{"formula": "hcp Cd", "case": "(0001)-oriented surface, film 15.9 angstroms in thickness", "xc": "DFT-LDA", "remark": "doubtful: the k-mesh, or the interpolation on it, may be too coarse", "workfunction [eV]": 4.1, "experiment": "Cd (P63/mmc): work function = 4.22 eV (relatively uncertain, contact potential difference)"}
{"formula": "CdHg₃I₅Br₃", "sg": "Pmm2", "xc": "PBE+D3(BJ)", "density ρ [g/cm3]": 5.844, "⟨dNN⟩ [Å]": 2.743, "a [Å]": 4.321, "lattice parameter b [Å]": 8.702, "c-axis lattice parameter [Å]": 12.00, "average distance between I and its 2 nearest neighbours [Å]": 2.816}
{"formula": "Ga₆PNAs₄", "sg": "Cm", "xc": "GFN1-xTB (tight binding)", "bulk elastic modulus [GPa]": 63}
{"formula": "SnPbSi2", "sg": "P3m1", "xc": "DFT-LDA", "formation enthalpy [eV atom⁻¹]": 0.3}
{"formula": "SnCdTe₂", "sg": "R-3m", "case": "(11-20)-oriented surface, film 4.4 angstroms in thickness", "xc": "GGA-PBEsol", "γ_surf [J/m²]": 0.2}
{"formula": "HfZrS2Se2", "sg": "Cm", "case": "sheet, 2 layers", "xc": "PBE+D3(BJ)", "E_vac − E_VBM [eV]": 5.7}
{"formula": "AuYS₂", "sg": "P3m1", "xc": "HSE", "calculated band-gap energy [eV]": 0.9}
{"formula": "AuIn", "case": "(110) film, about 8 Å thick, with Ag for the outermost Au", "xc": "GGA-PBEsol", "⟨dNN⟩ [Å]": 2.922, "vertical height h between the lowest and highest atoms [Å]": 5.236, "separation between a replacement atom and the closest atom in the rest of the thin film [Å]": 2.991}
{"formula": "K₂S", "sg": "Fm-3m", "case": "(111)-oriented surface, film 4.2 angstroms in thickness", "xc": "HSE06@PBE", "calculated band-gap energy [eV]": 2.7}
{"formula": "matlockite-type BaFCl", "sg": "P4/nmm", "case": "(100)-oriented surface, film 8.9 angstroms in thickness", "xc": "GGA-PBE", "E_vac − E_VBM [eV]": 6.4}
{"formula": "PbSiGe₂", "sg": "R3m", "case": "bismuth on the lead site, site fraction 1/7", "xc": "GGA-PBEsol", "substitutional energy [eV]": 0.1}
{"formula": "Ba2ZnAsBi", "sg": "Ima2", "xc": "PET-OMat-S (machine-learned potential)", "formation enthalpy [eV atom⁻¹]": -0.8}
{"formula": "CaMnCoP₂", "sg": "I-4m2", "case": "(100)-oriented surface, film 3.8 angstroms in thickness", "xc": "rev-vdW-DF2", "remark": "doubtful", "workfunction [eV]": 4.2}
{"formula": "InGaAlAs₃", "sg": "P3m1", "case": "(11-20)-oriented surface, film 8.3 angstroms in thickness", "xc": "GGA-PBE", "calculated minimum vertical band gap [eV]": 1.171}
{"formula": "Si₄GeC₃", "sg": "P3m1", "xc": "GFN1-xTB (tight binding)", "remark": "doubtful: the cell and its end members may not have kept one structure", "E_mix (ref. SiC and SiGe, both P63mc) [meV/atom]": 183.7}
{"formula": "FeNiP₄", "sg": "P2/m", "case": "(110)-oriented surface, film 5.0 angstroms in thickness", "xc": "r²SCAN", "remark": "doubtful: it includes the strain energy of another functional's geometry", "γ_surf [J/m²]": 0.9}
{"formula": "Mg₃ZnO₄", "sg": "I4/mmm", "case": "(100)-oriented surface, film 10.7 angstroms in thickness", "xc": "MACE-MPA-0 (machine-learned potential)", "γ_surf [J/m²]": 0.7}
{"formula": "SnSi2O6", "sg": "C222", "xc": "rigid-ion Morse (force field)", "remark": "doubtful: the cell and its end members may not have kept one structure", "E_mix (ref. SiO₂ and SnO₂, both P6422) [meV/atom]": 15.36}
{"formula": "In₂NP", "sg": "P3m1", "case": "(11-20)-oriented surface, film 3.9 angstroms in thickness", "xc": "GGA-PBE", "γ_surf [J/m²]": 0.4}
{"formula": "B₂NP", "sg": "R3m", "case": "(11-20)-oriented surface, film 7.3 angstroms in thickness", "xc": "GGA-PBEsol", "γ_surf [J/m²]": 0.7}
{"formula": "fluorite CdF2", "sg": "Fm-3m", "case": "(111) surface, 19.0 Å film", "xc": "revPBE+D3(BJ)", "remark": "doubtful: it includes the strain energy of another functional's geometry", "γ_surf [J/m²]": 0.5}
{"formula": "LiCoO₂", "sg": "P4/mmm", "xc": "GGA-PBE", "magnetization M [Bohr magnetons per atom]": 0.6}
{"formula": "W9Ga2Si16", "sg": "P1", "case": "far pair", "xc": "GGA-PBE", "calculated energy gap between occupied and unoccupied states [eV]": 0.000}
{"formula": "Sc2O3", "sg": "P-3m1", "case": "(0001) surface, 22.2 Å film", "xc": "HSE", "E_vac − E_VBM [eV]": 7.9}
{"formula": "WO₃", "sg": "P4/nmm", "case": "neutral tungsten-site vacancy, 32-atom supercell", "xc": "BLYP", "remark": "doubtful: the moment doesn't fit the electron count, so bands are partly filled on this k-mesh", "total magnetization of the cell [Bohr magnetons]": 2.32, "maximum atom-resolved spin moment [Bohr magnetons]": 0.295}
{"formula": "L21 CrFe₂Al", "case": "neutral chromium-site vacancy, vs. pure elements, 32 atoms/cell", "xc": "PET-OMat-S (machine-learned potential)", "E_f [eV]": 1.9}
{"formula": "RhCo", "sg": "Pmmn", "xc": "DFT-LDA", "bulk elastic modulus [GPa]": 270}
{"formula": "MnP-type PdSi", "case": "(010)-oriented surface, film 6.9 angstroms in thickness", "xc": "GGA-PBE", "workfunction [eV]": 4.6}
{"formula": "Rh2O3(II)-type Al₂O₃", "xc": "GGA-PBE", "a [Å]": 7.091, "lattice parameter b [Å]": 4.848, "c-axis lattice parameter [Å]": 4.988, "density ρ [g/cm3]": 3.950, "⟨dNN⟩ [Å]": 1.876, "shortest interatomic distance [Å]": 1.867, "experiment": "Al2O3 (alumina): density = 3.9 g/cm³"}
{"formula": "GeBi₂Te₄", "sg": "R-3m", "case": "isolated sheet, 2 ML", "xc": "PBE+rVV10L", "E_vac − E_VBM [eV]": 4.9}
{"formula": "w-BN", "xc": "HSE06@PBE", "calculated band-gap energy [eV]": 6.6, "experiment": "BN (phase not stated): band gap = 6.4 eV (300 K, indirect)"}
{"formula": "Sc₂GaAl₂N₅", "sg": "Imm2", "xc": "AM05", "remark": "doubtful: it includes the strain energy of another functional's geometry", "formation enthalpy [eV atom⁻¹]": -1.2}